With DFT (r2SCAN), we obtain for KTlBeF6 (P21/m) a ΔE(VB1–VB2) of 0.00 eV.
With DFT (r2SCAN), we obtain for orthorhombic Y3Al3Si2 (No. 63) a product of resistivity and electron mean free path along the least favourable axis of 26.8 ×10⁻¹⁶ Ω m².
Calculations on the 99Ru Mössbauer parameters of tetragonal ruthenium monoboride (No. 109) with DFT (r2SCAN) yield a ruthenium isomer shift referenced to metallic ruthenium of -0.21 mm/s, a Ru quadrupole coupling constant of -0.28 mm/s, an electric field gradient Vzz at Ru of -3.65 ×10²¹ V/m² and a Ru-site field-gradient asymmetry parameter of 0.91.
With r²SCAN+rVV10 shifted to the HSE06 gap, we obtain for monoclinic Tl2UGeSe4 (No. 10) a refractive index extrapolated to infinite wavelength of 3.08, a high-frequency relative permittivity of 9.50, a refractive index at a wavelength of 589 nm of 3.57, a zero-frequency electronic birefringence Δn(0) of 0.072, a double refraction for 589 nm light of 0.346 and a lowest photon energy with direct absorption coefficient α_dir ≥ 1 μm⁻¹ of 2.05 eV.
With DFT (r2SCAN), we obtain for the 193Ir Mössbauer parameters of tetragonal MnRhIr2 (No. 119) an average isomer shift relative to Ir metal of 0.54 mm/s.
With DFT (r2SCAN), we obtain for cubic LiCoC4O4 (No. 215) an O quadrupolar coupling magnitude of 1.08 MHz and a highest NQR transition frequency for O of 0.324 MHz.
With DFT (r2SCAN), we obtain for hexagonal Ti4In3 (No. 176) a magnetic moment per atom of 0.00 μ_B/atom.
Calculations on the 119Sn Mössbauer parameters of monoclinic CsTiSnBr6 (No. 5) with r²SCAN+rVV10 yield a chemical isomer shift of tin relative to SnO2 or CaSnO3 of 4.00 mm/s, a Sn quadrupole splitting of 0.41 mm/s, an electric field gradient Vzz at Sn of -4.44 ×10²¹ V/m² and a Sn-site field-gradient asymmetry parameter of 0.88.